DFT results

compound & theory & remark & Th_Ir–V_Ir pair migration barrier along [1$\bar{1}$0] [eV] & Th_Ir–V_Ir pair migration barrier along [11$\bar{1}$] [eV] \\
\hline
Th diffusion along the Σ3(112)[1$\bar{1}$0] symmetric tilt GB in fcc Ir & RPBE & the same calculation in r2SCAN missed its lab check & 2.47 & 3.29 \\